According to r²SCAN, a Ga atom (bonded to 5 O; 3.25 Å from the defect) at interstitial H (charge -1; as H on metal; nearest metals Ga at 1.6 Å, Zn at 2.2 Å, Zn at 2.8 Å, Ga at 2.9 Å and Ga at 3.0 Å) in gallium zinc oxide (amorphous, 5 Ga per 1 Zn) (remark: not checked against measurements; a learned potential made the glass; usually not the lowest form at this charge; without the cell's charged background, about 0.2 eV higher per unit of positive charge; with the core hole its sign may differ) has an initial-state ΔBE(Ga 1s) vs. the Ga mean in the defect-free film of 0.06 eV and an initial-state Ga 1s core-level binding energy shift relative to the same atom in the defect-free structure of 0.11 eV. At the r²SCAN level, a Ga atom (bonded to 4 O; 3.87 Å from the defect) at interstitial H (charge -1; as H on metal; nearest metals Ga at 1.6 Å, Ga at 2.0 Å, Ga at 2.9 Å, Ga at 3.0 Å and In at 3.1 Å) in indium gallium oxide (amorphous, 1 In per 2 Ga) (remark: not checked against measurements; a learned potential made the glass; usually not the lowest form at this charge; without the cell's charged background, about 0.2 eV higher per unit of positive charge; with the core hole its sign may differ) shows an initial-state ΔBE(Ga 1s) vs. the Ga mean in the defect-free film of -0.23 eV and an initial-state Ga 1s core-level binding energy shift relative to the same atom in the defect-free structure of -0.03 eV. At the r²SCAN level, a Ga atom (bonded to 4 O; 3.26 Å from the defect) at interstitial H (charge +1; as a hydroxyl; nearest metals Ga at 2.3 Å, Ga at 2.6 Å, In at 2.7 Å, Zn at 3.0 Å and Ga at 3.2 Å) in non-crystalline In–Ga–Zn oxide with [In]:[Ga]:[Zn] = 1:4:1 (remark: not checked against measurements; a learned potential made the glass; without the cell's charged background, about 0.2 eV higher per unit of positive charge; with the core hole its sign may differ) shows an initial-state ΔBE(Ga 1s) vs. the Ga mean in the defect-free film of 0.61 eV and an initial-state Ga 1s core-level binding energy shift relative to the same atom in the defect-free structure of 0.22 eV. According to r²SCAN, a Ga atom (bonded to 4 O; 3.31 Å from the defect) at an O vacancy with one H 3.0 Å away (charge -1; as H on metal; the missing O was bonded to 3 Ga; the metals nearest to the vacant site are Ga at 1.0 Å, Ga at 1.8 Å, Ga at 2.5 Å, Ga at 3.0 Å and Ga at 3.2 Å) in amorphous Ga2O3 (remark: not checked against measurements; a learned potential made the glass; metals trap two of the electrons; includes a lasting rearrangement of the glass; without the cell's charged background, about 0.2 eV higher per unit of positive charge; with the core hole its sign may differ) has an initial-state ΔBE(Ga 1s) vs. the Ga mean in the defect-free film of -0.13 eV and an initial-state Ga 1s core-level binding energy shift relative to the same atom in the defect-free structure of -0.11 eV. According to r²SCAN, a Ga atom (bonded to 6 O; to 5 O without the defect; 3.27 Å from the defect) at an O vacancy holding one H (charge -1; as H on metal; the missing O was bonded to 3 Ga; nearest metals Ga at 1.9 Å, Ga at 2.1 Å, Ga at 2.2 Å, Ga at 3.2 Å and Ga at 3.3 Å) in amorphous In-Ga oxide (In:Ga = 1:5) (remark: not checked against measurements; a learned potential made the glass; metals trap two of the electrons, and in HSE06 such forms are almost never as stable as charge +1; without the cell's charged background, about 0.2 eV higher per unit of positive charge; with the core hole its sign may differ) has an initial-state ΔBE(Ga 1s) vs. the Ga mean in the defect-free film of -0.29 eV and an initial-state Ga 1s core-level binding energy shift relative to the same atom in the defect-free structure of -0.22 eV. According to r²SCAN, a Ga atom (bonded to 4 O; 3.36 Å from the defect) at an O vacancy holding one H (charge -1; as H on metal; the missing O was bonded to 2 Ga and 1 Zn; nearest metals Ga at 1.4 Å, Ga at 2.0 Å, Zn at 2.0 Å, Ga at 3.3 Å and Ga at 3.5 Å) in amorphous Ga-Zn oxide (Ga:Zn = 1:1) (remark: not checked against measurements; a learned potential made the glass; metals trap two of the electrons; includes a lasting rearrangement of the glass; without the cell's charged background, about 0.2 eV higher per unit of positive charge; with the core hole its sign may differ) has an initial-state ΔBE(Ga 1s) vs. the Ga mean in the defect-free film of -0.16 eV and an initial-state Ga 1s core-level binding energy shift relative to the same atom in the defect-free structure of 0.12 eV.